DFT results

- gaseous Zr(NCO)(OMe)3, name: (isocyanato)trimethoxozirconium: PBE0-D3(BJ)//ωB97X-D3(BJ) (remark: not checked against measurements) vertical ionization energy 9.51 eV, IP_ad 9.26 eV, adiabatic electron affinity EA_ad 0.05 eV, vertical detachment energy of the anion 1.45 eV
- Al(CH<sub>3</sub>CH(CH<sub>2</sub>)CH<sub>3</sub>)Cl/IrAl(110) (Al/Ir termination): optB88-vdW//rev-vdW-DF2 (remark: the same calculation in rev-vdW-DF2 missed its lab check) E<sub>f</sub> (vs. Al(s), CH<sub>4</sub>(g), HCl(g), H<sub>2</sub>(g)) -0.87 eV